First-principles data

Compound, Theory, Result
O2 on 1/2 ML O/Ir(111), "PET-MAD (a learned potential, free layers: 2, layers: 4)", ΔE‡(O2 dissociation) 0.00 eV; O2 adsorption energy (dissociative) -3.16 eV
"C migrating along Ge-Si¹⁺-O (Ge substituting for Si⁰) at the Si(110)/SiO2 interface (model C, entry 47, Si-Si bond length 2.35 Å, Si-O-Si bond angle 141°) under -2.0% strain", "r²SCAN (VASP, relaxed, arrangements: 3, mesh: 4)", formation energy referenced to the atom in crystalline Si 1.88 eV; hop reaction energy (EFS − EIS) 1.97 eV
"oxygen on a monolayer of Pd on Au(111), after 300 L of O2 at 600 K", kinetic Monte Carlo on r²SCAN (VASP), oxygen surface coverage 0.24 ML
N diffusion jump across site 19 along the 143° Si3+–O–Si4+ linkage in model A of the (110) Si/SiO2 interface at a strain of -1.2%, PET-MAD (a learned potential), hop reaction energy (EFS − EIS) -0.341 eV; migration energy barrier 0.0566 eV